{"formula": "ordered Zr₀.₅Ti₁.₅PSe₂", "sg": "Pm", "xc": "r2SCAN", "remark": "doubtful: it includes the strain energy of another functional's geometry", "energy of mixing from Ti2PSe2 and Zr2PSe2 in the R-3m structure [meV/atom]": 16.75}